Simulation summary

Formula  Symmetry  Functional  Net magnetic moment [μB/atom]
monoclinic NiSbBO5  C2/c  r2SCAN+U  0.00
monoclinic MgRuO4  P2/c  r²SCAN  0.00
urusovite (CuAlO(AsO4))  -  r²SCAN  0.00
orthorhombic La3Ag3Au  Imm2  r²SCAN  0.07